First-principles data

Calculations on an O interstitial in o-hafnium dioxide (Pca21, #29) (total magnetic moment 0 μB for q = 0 and 1 μB for q = -1) with HISS (remark: a lower electronic state was found; one charge is never the lowest (negative U); such values missed their lab check) yield an E_opt (vertical), electron photoionization to the conduction band from charge -1 of 6.84 eV and a vertical emission energy for radiative capture of a hole by the defect in charge state -1 of 0.13 eV.